Simulation summary

vertical CF/In2Se3-oct heterostructure of monolayers by HSE06 with r²SCAN's spin-orbit shift => theoretical band gap E_g of In2Se3-oct 1.50 eV, theoretical band gap E_g of CF 4.91 eV
Sc5O2 (C2/m, monoclinic) by r²SCAN => G 39 GPa, Young modulus 102 GPa
Ag(111) deposited on RbNdO2(10-14) by r²SCAN+rVV10 (remark: this method failed a lab check: work of separation) => separation work 0.653 J m⁻²
CdTe(110) deposited on BAs(100), fit 2 by r²SCAN+rVV10 => separation work 1.07 J m⁻², shortest interfacial contact distance 2.42 Å, interface dipole barrier -0.438 eV
TaMo (Cmmm, orthorhombic) by r²SCAN => volume 16.7 Å^3/atom
SrAs(10-10)/PbS(100) stack by r²SCAN+rVV10 with HSE06 band edges => valence band offset ΔE_v (positive if lower in PbS) 0.350 eV, conduction band offset ΔE_c (positive if lower in PbS) 0.478 eV
BP(110) deposited on BaS(100), fit 2 by r²SCAN+rVV10 => separation work 0.490 J m⁻², shortest interfacial contact distance 3.30 Å, interface dipole barrier 1.03 eV
P-31m InSiTe3(0001) on P-3m1 TiS2(0001) by r²SCAN+rVV10 with HSE06 band edges => valence band offset ΔE_v (positive if lower in TiS2) 0.0329 eV, conduction band offset ΔE_c (positive if lower in TiS2) 0.292 eV
Ti6O(0001) deposited on FeBO3(0001) by r²SCAN+rVV10 (remark: this method failed a lab check: work of separation) => separation work 3.51 J m⁻²
Si2N2O(110)/GaP(110) stack by r²SCAN+rVV10 with HSE06 band edges => valence band offset ΔE_v (positive if lower in GaP) -1.96 eV, conduction band offset ΔE_c (positive if lower in GaP) 2.48 eV
Pt on amorphous ZrO2 by r²SCAN (remark: a learned potential made the glass; this method failed a lab check: effective work function on HfO₂) => EWF 5.09 eV
Cr3FeAs4 (P2/m), (10-2) surface by r²SCAN => workfunction 4.85 eV
RbErO2(10-14) deposited on InP(110) by r²SCAN+rVV10 => separation work 0.570 J m⁻², shortest interfacial contact distance 2.11 Å, interface dipole barrier -2.12 eV
Mo3Te4(11-20) deposited on TiAl3(101) by r²SCAN+rVV10 => separation work 1.87 J m⁻², shortest interfacial contact distance 2.55 Å, contact potential difference Φ(Mo3Te4) − Φ(TiAl3) 0.691 eV
ScSi(111) on CaF2(110), fit 4 by r²SCAN+rVV10 with HSE06 band edges (remark: this method failed a lab check: a barrier's change between two metals on one substrate) => n-type barrier height 2.67 eV, p-type barrier height 6.82 eV
TaSi2(10-10) on BaMgF4(010) by r²SCAN+rVV10 with HSE06 band edges (remark: this method failed a lab check: a barrier's change between two metals on one substrate) => n-type barrier height 2.26 eV, p-type barrier height 7.21 eV
Ba3V2O8(01-12)/Rb2O(110) stack, fit 2 by r²SCAN+rVV10 with HSE06 band edges => valence band offset ΔE_v (positive if lower in Rb2O) -3.45 eV, conduction band offset ΔE_c (positive if lower in Rb2O) -0.852 eV
ErAs(100) on GeSe(001) by r²SCAN+rVV10 with HSE06 band edges (remark: this method failed a lab check: a barrier's change between two metals on one substrate; 4f levels left out) => n-type barrier height 0.650 eV, p-type barrier height 0.682 eV
P-3m1 Hf2N2S(01-11) on P21 Te2O5(001) by r²SCAN+rVV10 with HSE06 band edges => valence band offset ΔE_v (positive if lower in Te2O5) 2.99 eV, conduction band offset ΔE_c (positive if lower in Te2O5) 1.40 eV
Ti/Ge(111) interface by r²SCAN => γ_int -1.61 J m⁻²
interface of β-(Al0.125Ga0.875)2O3 with β-Ga2O3 on a (001) β-Ga2O3 substrate by a dielectric-dependent hybrid + spin-orbit coupling (remark: this method failed a lab check: barrier for holes) => valence band offset ΔE_v (positive if lower in β-Ga2O3) -0.0136 eV
WSeS on SnS2 by r²SCAN+rVV10 with HSE06 band edges => conduction band offset ΔE_c (positive if lower in SnS2) 0.906 eV
Mo0.5W0.5Te2 on GeH by HSE06 with r²SCAN's spin-orbit shift => theoretical band gap E_g of GeH 1.95 eV, theoretical band gap E_g of Mo0.5W0.5Te2 1.29 eV
P-3m1 CaMg2N2(0001) on Fm-3m CsH(100) by r²SCAN+rVV10 => separation work 0.327 J m⁻², shortest interfacial contact distance 2.20 Å, interface dipole barrier 1.79 eV